crystal & space group & system & theory & remark & result \\
\hline
Al₇BN₈ & Cm, no. 8 & substitutional carbon impurity at the boron site, ordered compound, μi set to the pure elements & rev-vdW-DF2 with HSE06 band edges & not checked against measurements & formation energy ΔEf with the Fermi level at the center of the bandgap 4.36 eV; q minimizing the formation energy E_f(q) at EF = Eg/2 above the VBM 1 e \\
zinc-blende AlAs & F-43m & interstitial P, with the pure elements as reservoirs & r²SCAN with HSE06 band edges + a polaron self-interaction correction & a lower state may be missing; not checked against measurements & formation energy ΔEf with the Fermi level at the center of the bandgap 3.24 eV; q minimizing the formation energy E_f(q) at EF = Eg/2 above the VBM 0.00 e \\
B₄C & Cm, no. 8 & copper interstitial defect, using elemental reference phases for the atomic chemical potentials & rev-vdW-DF2 with HSE06 band edges & a lower state may be missing; not checked against measurements & formation energy ΔEf with the Fermi level at the center of the bandgap 3.70 eV; q minimizing the formation energy E_f(q) at EF = Eg/2 above the VBM 1 e \\
GaSb & - & substitutional tin impurity at the antimony site, using elemental reference phases for the atomic chemical potentials & r²SCAN+rVV10 with HSE06 band edges & an unsure finite-size correction; not checked against measurements & formation energy ΔEf with the Fermi level at the center of the bandgap 0.55 eV; q minimizing the formation energy E_f(q) at EF = Eg/2 above the VBM -1 e \\
rutile SnO₂ & - & substitutional fluorine impurity at the oxygen site, using elemental reference phases for the atomic chemical potentials & r²SCAN with HSE06 band edges & not checked against measurements & formation energy ΔEf with the Fermi level at the center of the bandgap -1.85 eV; q minimizing the formation energy E_f(q) at EF = Eg/2 above the VBM 1 e \\
γ-InSe & - & substitutional oxygen impurity at the selenium site, at the 3a Wyckoff position, CN = 3 (In), d_avg = 2.65 Å, Δμi = 0 for all exchanged species, referenced to the pure elements & rev-vdW-DF2 with HSE06 band edges & not checked against measurements & formation energy ΔEf with the Fermi level at the center of the bandgap -1.11 eV; q minimizing the formation energy E_f(q) at EF = Eg/2 above the VBM 0.00 e \\
GaAs & - & substitutional copper impurity at the gallium site, using elemental reference phases for the atomic chemical potentials & r²SCAN with HSE06 band edges & not checked against measurements & formation energy ΔEf with the Fermi level at the center of the bandgap 1.66 eV; q minimizing the formation energy E_f(q) at EF = Eg/2 above the VBM -2 e \\
ferroelectric LiTaO₃ & - & silicon interstitial defect, using elemental reference phases for the atomic chemical potentials & HSE06 & a lower state may be missing; the guest may have taken a host atom's site; not checked against measurements & formation energy ΔEf with the Fermi level at the center of the bandgap -3.80 eV; q minimizing the formation energy E_f(q) at EF = Eg/2 above the VBM 4 e; defect formation energy at the valence band maximum (q = +4) -14.78 eV \\
alpha-Al₂O₃ & - & substitutional calcium impurity at the aluminum site, using elemental reference phases for the atomic chemical potentials & rev-vdW-DF2 with HSE06 band edges & not checked against measurements & formation energy ΔEf with the Fermi level at the center of the bandgap 2.41 eV; q minimizing the formation energy E_f(q) at EF = Eg/2 above the VBM -1 e \\
wurtzite CdS & P6₃mc, no. 186 & substitutional aluminum impurity at the cadmium site, using elemental reference phases for the atomic chemical potentials & HSE06 & not checked against measurements & formation energy ΔEf with the Fermi level at the center of the bandgap -1.58 eV; q minimizing the formation energy E_f(q) at EF = Eg/2 above the VBM 1 e; defect formation energy at the valence band maximum (q = +1) -2.69 eV \\
MgO & - & substitutional gadolinium impurity at the magnesium site, using elemental reference phases for the atomic chemical potentials & r²SCAN with HSE06 band edges & the guest's 4f shell is frozen; not checked against measurements & formation energy ΔEf with the Fermi level at the center of the bandgap 0.40 eV; q minimizing the formation energy E_f(q) at EF = Eg/2 above the VBM 1 e \\
quartz-type GeO₂ & - & substitutional chromium impurity at the germanium site, using elemental reference phases for the atomic chemical potentials & r²SCAN with HSE06 band edges & not checked against measurements & formation energy ΔEf with the Fermi level at the center of the bandgap -0.29 eV; q minimizing the formation energy E_f(q) at EF = Eg/2 above the VBM 0.00 e \\